DFT results

When MgY2SiN4 in I-42m is calculated with DSH, the calculated direct gap E_g,dir is 3.494 eV. We ran PET-OMAD-S (machine-learned potential) on ZrNbV4 in Cm and found that its volume is 15.3 Å³/atom. When ZnInAsSe in R3m is calculated with SevenNet-0 (machine-learned potential), the lowest ω_opt(Γ) (< 0 if imaginary) is 48.64 cm⁻¹. We ran r2SCAN on NiPd3Au2Sn8 in Pm and found that its electronic density of states near the Fermi level (within about 0.4 eV) is 0.350 states/eV per atom.